compound	symmetry	method	result
PtPd$_3$Y$_4$	No. 25	DFT-r2SCAN	average Bader volume per Y atom 15.9 Å^3; average Bader volume per Pd atom 28.0 Å^3; average Bader volume per Pt atom 30.3 Å^3
Pt$_{14}$RhNb	No. 123	DFT-r2SCAN	average Bader volume per Nb atom 11.2 Å^3; average Bader volume per Rh atom 13.3 Å^3; average Bader volume per Pt atom 15.7 Å^3
Ti4Mn3Cu	P4/mmm	DFT-r2SCAN	average Bader volume per Ti atom 10.5 Å^3; average Bader volume per Mn atom 17.0 Å^3; average Bader volume per Cu atom 17.3 Å^3
BiPd$_2$Sb	No. 57	DFT-r2SCAN	average Bader volume per Pd atom 19.1 Å^3; average Bader volume per Bi atom 25.4 Å^3; average Bader volume per Sb atom 22.8 Å^3
Zr2Ni3Zn	P63/mmc	DFT-r2SCAN	average Bader volume per Zr atom 14.3 Å^3; average Bader volume per Ni atom 14.5 Å^3; average Bader volume per Zn atom 13.7 Å^3
Sn$_5$La	No. 71	DFT-r2SCAN	average Bader volume per La atom 24.9 Å^3; average Bader volume per Sn atom 29.1 Å^3
GaIr$_5$Ti$_2$B$_2$	No. 127	DFT-r2SCAN	average Bader volume per Ti atom 9.2 Å^3; average Bader volume per Ir atom 17.5 Å^3; average Bader volume per Ga atom 10.1 Å^3; average Bader volume per B atom 6.3 Å^3
Ga$_2$Au$_3$La$_2$	No. 63	DFT-r2SCAN	average Bader volume per La atom 22.2 Å^3; average Bader volume per Au atom 26.9 Å^3; average Bader volume per Ga atom 16.9 Å^3
Ga$_8$Mg$_3$La$_3$	No. 71	DFT-r2SCAN	average Bader volume per La atom 23.9 Å^3; average Bader volume per Mg atom 10.5 Å^3; average Bader volume per Ga atom 24.6 Å^3
CoZrGe	No. 62	DFT-r2SCAN	average Bader volume per Zr atom 14.1 Å^3; average Bader volume per Co atom 14.0 Å^3; average Bader volume per Ge atom 18.7 Å^3
Al$_4$Ga$_3$Sr$_2$Ge	No. 115	DFT-r2SCAN	average Bader volume per Sr atom 19.4 Å^3; average Bader volume per Ga atom 30.0 Å^3; average Bader volume per Al atom 14.0 Å^3; average Bader volume per Ge atom 29.2 Å^3
RhNa$_2$O$_3$	No. 12	DFT-r2SCAN	average Bader volume per Na atom 7.6 Å^3; average Bader volume per Rh atom 11.4 Å^3; average Bader volume per O atom 13.2 Å^3